Task: estimate the DD-RSH-CAM result for a H-for-N substitution (HN) in β-silicon nitride (Wyckoff position 2c, coordinated by 3 Si at an average distance of 1.73 Å).
Answer: transition level above valence band (+2/0) 2.75 eV, transition level below conduction band (+2/0) 4.13 eV, transition level above valence band (0/-2) 5.13 eV and transition level below conduction band (0/-2) 1.75 eV

Q: What does HSE06 give for a Re-for-Si substitution (ReSi) in alpha-quartz silica (P3221) (net spin moment: 1 μB for charge +2, 2 μB for charge +1)?
A: The transition level above valence band (+2/+1) is 1.58 eV and the transition level below conduction band (+2/+1) is 6.25 eV.

Q: What does r²SCAN+rVV10 with HSE06 band edges give for a Cr interstitial defect (Cr(i)) in 2H-tungsten disulfide (remark: a lower state may be missing; less sure for a partly filled d or f shell; a charge may not be stable)?
A: The transition level above valence band (+2/+1) is 0.05 eV and the transition level below conduction band (+2/+1) is 1.53 eV.

Q: What does r²SCAN+rVV10 give for Mo substituting for Se in free-standing monolayer 2H-WSe2 (remark: such values missed their lab check)?
A: The transition level above valence band (+1/0) is 0.21 eV, the transition level below conduction band (+1/0) is 1.49 eV, the transition level relative to the vacuum level (+1/0) is -5.14 eV, the transition level above valence band (0/-1) is 1.30 eV, the transition level below conduction band (0/-1) is 0.40 eV and the transition level relative to the vacuum level (0/-1) is -4.05 eV.

Task: estimate the r²SCAN with HSE06 band edges + a polaron self-interaction correction result for an Al interstitial defect (Al(i)) in rutile titanium dioxide (P42/mnm) (remark: a lower state may be missing; the host's gap is unsure).
Answer: transition level above valence band (+3/+2) 3.21 eV and transition level below conduction band (+3/+2) 0.17 eV

Task: estimate the r²SCAN result for a Ti–N defect pair (Ti(Hf)–N(i)) in m-hafnium oxide (lowest-energy structure taken separately for each charge) (remark: not checked against measurements).
Answer: transition level above valence band (+1/-1) 1.88 eV, pressure coefficient of the transition level's height above the valence band (+1/-1) 25 meV/GPa and pressure coefficient of the transition level's depth below the conduction band (+1/-1) -20 meV/GPa

Task: estimate the r²SCAN+rVV10 result for F on S's site beside a vacancy of S in the same plane in free-standing monolayer 2H-MoS2 (remark: such values missed their lab check).
Answer: transition level above valence band (+1/0) 0.61 eV, transition level below conduction band (+1/0) 1.16 eV, transition level relative to the vacuum level (+1/0) -5.55 eV, transition level above valence band (0/-1) 1.70 eV, transition level below conduction band (0/-1) 0.07 eV and transition level relative to the vacuum level (0/-1) -4.46 eV

Q: What does HSE06 give for an Ir-for-In substitution (IrIn) in rhombohedral indium gallium zinc oxide (ZnInGaO4) (R3m) (remark: spin-orbit coupling matters here, and is left out; less sure for a partly filled d or f shell; the host's gap may be too narrow)?
A: The transition level above valence band (+2/+1) is 0.84 eV, the transition level below conduction band (+2/+1) is 2.20 eV, the transition level above valence band (+1/0) is 1.92 eV and the transition level below conduction band (+1/0) is 1.11 eV.

Task: estimate the G0W0 from r²SCAN + r²SCAN relaxation energies result for interstitial Ru in HfSiO4 (I41/amd) (remark: a lower state may be missing; less sure for a partly filled d or f shell; an unsure finite-size correction; the host's gap may be too narrow; not converged with the cell's size; not checked against measurements).
Answer: transition level above valence band (+3/+2) 2.15 eV

Q: What does HSE06 give for interstitial F in BN (F-43m) (remark: a lower state may be missing; the host's gap may be too narrow; this method missed its lab check)?
A: The transition level above valence band (+1/0) is 2.82 eV, the transition level below conduction band (+1/0) is 2.97 eV, the transition level above valence band (0/-1) is 3.75 eV and the transition level below conduction band (0/-1) is 2.04 eV.

Task: estimate the r²SCAN result for interstitial H next to interstitial N in wurtzite AlN (P63mc) (in its lowest form at each charge) (remark: not checked against measurements).
Answer: transition level above valence band (+1/0) 1.36 eV, pressure coefficient of the transition level's height above the valence band (+1/0) -7 meV/GPa and pressure coefficient of the transition level's depth below the conduction band (+1/0) 50 meV/GPa

Task: estimate the DD-r²SCAN result for a C–Cr defect pair (C(Si)–Cr(i)) in diamond cubic silicon (Fd-3m) (lowest-energy structure taken separately for each charge) (remark: the pair may not be bound).
Answer: transition level above valence band (+1/0) 0.52 eV, pressure coefficient of the transition level's height above the valence band (+1/0) 42 meV/GPa and pressure coefficient of the transition level's depth below the conduction band (+1/0) -59 meV/GPa

Q: What does r²SCAN give for a W-for-Ga substitution (WGa) in alpha-gallium nitride (net spin moment: 1 μB for charge +2, 2 μB for charge +1) (remark: this method missed its lab check)?
A: The transition level above valence band (+2/+1) is 1.42 eV and the transition level below conduction band (+2/+1) is 0.95 eV.

Q: What does HSE06 give for Mo vacancy in freestanding monolayer 2H-MoTe2 (remark: the defect holds the carrier little better than the perfect sheet does; such values missed their lab check)?
A: The transition level above valence band (-1/-2) is 1.71 eV, the transition level below conduction band (-1/-2) is -0.14 eV and the transition level relative to the vacuum level (-1/-2) is -3.51 eV.

Q: What does rev-vdW-DF2 give for an adatom of Bi on free-standing monolayer 1T-SnS2 (remark: its spin or shape changed in this method; such values missed their lab check)?
A: The transition level above valence band (+2/+1) is -0.08 eV, the transition level below conduction band (+2/+1) is 1.56 eV and the transition level relative to the vacuum level (+2/+1) is -7.02 eV.

Task: estimate the r²SCAN result for O interstitial in amorphous In-Ga-Zn-O (In:Ga:Zn = 3:1:1) (at a site where it rests at charge 0 as a peroxide ion, with O bonded to Zn at 2.00 Å, In at 2.19 Å, In at 2.21 Å, and O bonded to In at 2.33 Å, In at 2.42 Å, Zn at 2.50 Å, In at 2.55 Å) (remark: a learned potential made the glass; not checked against measurements, and a related check on crystals missed; one site in one model).
Answer: transition level above valence band (0/-2) 0.59 eV

Task: estimate the HSE06 result for an Ag interstitial defect (Ag(i)) in 4H-silicon carbide (remark: a lower state may be missing; less sure for a partly filled d or f shell; the host's gap may be too narrow; this method missed its lab check).
Answer: transition level above valence band (+2/+1) 0.38 eV and transition level below conduction band (+2/+1) 2.76 eV

Q: What does G0W0 from r²SCAN + r²SCAN relaxation energies give for a Cu interstitial defect (Cu(i)) in corundum (alumina) (remark: a lower state may be missing; less sure for a partly filled d or f shell; the host's gap may be too narrow; not converged with the cell's size; not checked against measurements)?
A: The transition level above valence band (+2/+1) is 3.63 eV.

Task: estimate the r²SCAN result for a vacancy–H defect pair (V(Ga)–H(i)) in zinc-blende gallium phosphide (lowest-energy structure taken separately for each charge) (remark: not checked against measurements).
Answer: transition level above valence band (0/-1) 0.32 eV, pressure coefficient of the transition level's height above the valence band (0/-1) -14 meV/GPa and pressure coefficient of the transition level's depth below the conduction band (0/-1) -5 meV/GPa

Task: estimate the G0W0 from r²SCAN + r²SCAN relaxation energies result for As on O's site in wurtzite ZnO (P63mc) (remark: the host's gap may be too narrow; not converged with the cell's size; not checked against measurements).
Answer: transition level above valence band (0/-1) 2.31 eV
Experimentally, ZnO (P63mc) has a defect level above the valence band of 164 meV (for As, As-related acceptor, deeper of two, photoluminescence).

Q: What does dielectric-dependent range-separated hybrid r²SCAN give for the Au adatom at the Se surface of suspended single-layer Janus 2H-MoSSe (remark: such values missed their lab check)?
A: The transition level above valence band (+1/0) is 0.51 eV, the transition level below conduction band (+1/0) is 2.08 eV, the transition level relative to the vacuum level (+1/0) is -5.82 eV, the transition level above valence band (0/-1) is 1.93 eV, the transition level below conduction band (0/-1) is 0.67 eV and the transition level relative to the vacuum level (0/-1) is -4.41 eV.

Q: What does HSE06 on r²SCAN geometries give for Pb interstitial in a-SiO2 (lowest-energy site per supercell, averaged over supercells) (remark: not checked against measurements; a learned potential made the glass)?
A: The transition level above valence band (+2/+1) is 3.43 eV and the transition level above valence band (+1/0) is 4.86 eV.

Task: estimate the DD-RSH-CAM result for substitutional I (IGe) in diamond-cubic germanium (remark: an unsure finite-size correction; a charge may not be stable; spin-orbit coupling matters here, and is left out; this method missed its lab check).
Answer: transition level above valence band (+2/+1) 0.19 eV and transition level below conduction band (+2/+1) 0.53 eV

Task: estimate the r²SCAN+rVV10 with HSE06 band edges result for Al on Ge's site in alpha-GeSe (Pnma) (remark: this method missed its lab check).
Answer: transition level above valence band (+1/0) 0.50 eV, transition level below conduction band (+1/0) 0.86 eV, transition level above valence band (0/-1) 0.75 eV and transition level below conduction band (0/-1) 0.61 eV